Computed values

orthorhombic Au₂Rb₃I (space group #71) by DFT-PBEsol → highest zone-center phonon frequency of the computed cell 97.55 cm-1
tetragonal Al₂GaZnCd (space group #107) by SCAN → calculated band gap 0.0 eV
orthorhombic ordered W₀.₇₅Mo₀.₂₅O₂ (space group #25) by HSE06+D3(BJ) → mh* (harmonic average over directions) 0.459 mₑ, polycrystalline shear modulus in the Voigt-Reuss-Hill approximation 74.20 GPa, E_Hill 187.9 GPa, highest zone-center phonon frequency of the computed cell 773.9 cm-1, Poisson's ratio (Voigt–Reuss–Hill average) 0.266
cubic Ru₂ZrSi (space group #225), at 6 GPa by DFT-r2SCAN (remark: without LO-TO splitting) → top zone-centre optical mode 274 cm-1
rhombohedral Ba₂GeAl (space group #160) by HISS → minimum optical phonon frequency ω_min at the Γ point (imaginary modes negative) 63.13 cm-1
In3PAsSb (space group Imm2) by PET-MAD-S 1.6 (machine-learned potential) → polycrystalline shear modulus in the Voigt-Reuss-Hill approximation 25.24 GPa, E_Hill 65.51 GPa, Poisson's ratio (Voigt–Reuss–Hill average) 0.298, theoretical Vickers hardness (Hv, empirical model) 3.812 GPa, polycrystalline P-wave velocity 4.040 km/s, isotropic aggregate VS 2.169 km/s
TiAl3-type Pd₃V, -2% biaxial strain in the (001) plane by HISS → net magnetization 0.7 μB/atom
cubic RhIr₇ (space group #225) by GFN1-xTB (tight binding) → bulk modulus B0 211 GPa
Mg3WN3 (space group Cmcm) by OFR2 → calculated band gap 0.0 eV
NbRuCu2 (space group P4/mmm) by PET-MAD-S 1.6 (machine-learned potential) (remark: without LO-TO splitting) → top zone-centre optical mode 236 cm-1
tetragonal AgBaO₂ (space group #123) by WC → ΔHf -1.6 eV per atom
barium monoferrite (BaFe2S4) (space group I4/m) by TASK → largest local magnetic moment (spin contribution) 3.571 μB
YTiInAl (space group P4mm), on the lattice of YScInAl by DFT-HSE06 → calculated band gap 0.0 eV
NaLi3Be2Te4 (space group Cm) by PET-MAD-S 1.6 (machine-learned potential) → highest zone-center phonon frequency of the computed cell 434.2 cm-1
monoclinic ordered Y₂NBr₀.₅Cl₂.₅ (space group #8) by r2SCAN+D3(BJ)-ATM → ΔHf -2.5 eV per atom
tetragonal SnScAl₂ (space group #123) by DFT (LDA) → average DOS within approximately ±0.2 eV of the Fermi level 0.500 states/eV per atom
tetragonal AlIr₂ZrY (space group #119), +2.4% uniaxial strain along [001] by DFT-r2SCAN (remark: doubtful) → strain energy 4.840 meV per atom
rhombohedral ordered MgS₀.₂₅Te₀.₇₅ (space group #160) by optPBE-vdW → ΔHf -1.1 eV per atom
monoclinic ZnAuPd (space group #8), -2.25% biaxial strain in the (001) plane, other dimensions held by DFT-r2SCAN (remark: without LO-TO splitting) → top zone-centre optical mode 211 cm-1
cubic NiMn₂Cr (space group #225), +3.6% biaxial strain in the (001) plane, other dimensions held by MEAM (force field) (remark: without LO-TO splitting) → top zone-centre optical mode 248 cm-1
tetragonal InCuY₂ (space group #123) by DFT-PBEsol → basal-plane ρλ 15.57 10⁻¹⁶ Ω m², product of resistivity and electron mean free path along the c direction 14.93 10⁻¹⁶ Ω m², Poisson's ratio (Voigt–Reuss–Hill average) 0.293, polycrystalline P-wave velocity 4.219 km/s, isotropic aggregate VS 2.284 km/s, θD^el 267.4 K
Na2CdGeSe4 (space group I-4) by DFT-r2SCAN → lattice parameter a 6.722 Å, lattice constant c 10.13 Å, theoretical density 3.967 g/cm^3, mean nearest-neighbour (NN) spacing 2.536 Å, mean Na–neighbor distance (4 nearest neighbors) 2.916 Å
monoclinic ZnMnSr₂O₂Se₂ (space group #8) by PET-OMat-S (machine-learned potential) → polycrystalline shear modulus in the Voigt-Reuss-Hill approximation 25.54 GPa, E_Hill 66.28 GPa, highest zone-center phonon frequency of the computed cell 570.4 cm-1, Poisson's ratio (Voigt–Reuss–Hill average) 0.297, polycrystalline P-wave velocity 4.392 km/s, isotropic aggregate VS 2.359 km/s
CdSc2Ag (space group P4/mmm) by DFT-PBEsol → average DOS within approximately ±0.2 eV of the Fermi level 1.013 states/eV per atom, average vF 2.735 10⁵ m/s